DFT results

orthorhombic Rb2CuAgHfTe4 (space group No. 21) (pressurized to 3 GPa) was studied in PET-OMat-S (machine-learned potential), where its volume equals 30.7 Å³/atom. Within r²SCAN+D3(BJ), trigonal Hf3TiS4Se4 (space group No. 164) ((0001) plane strained biaxially by +0.5%) is found to have an energy relative to the unstrained cell of 0.425 meV/atom and a mean in-plane stress, positive in tension of 0.778 GPa. monoclinic C5H8NO3PS (space group No. 14) (pressurized to 1.5 GPa) was studied in r²SCAN+D3(BJ) (remark: without LO-TO splitting), where its top optical phonon equals 3228 cm-1. Within SevenNet-0 (machine-learned potential), tetragonal Zr-Ru-Ni-Bi compound Zr2RuNiBi2 (space group No. 122) is found to have an energy of formation of -0.43 eV/atom. tetragonal Ba2TiGeO6 (space group No. 123) was studied in MS1, where its onset of strong absorption (10 per μm) equals 3.297 eV, its reflectance at 589 nm equals 17.91 %, its refractive index at 589 nm equals 2.467, its extinction coefficient at 589 nm equals 0.000, its refractive index at 193 nm equals 2.079 and its extinction coefficient at 193 nm equals 0.546. WTa2VC3 (space group R3m) was studied in PET-OMat-S (machine-learned potential), where its bulk modulus equals 276 GPa. Within PET-OMat-S (machine-learned potential), rhombohedral Na3TaSeTe3 (space group No. 160) is found to have a bulk modulus of 16 GPa. Within BEEF-vdW, HfFeAl5 (space group P4/mmm) is found to have a volume of 16.1 Å³/atom.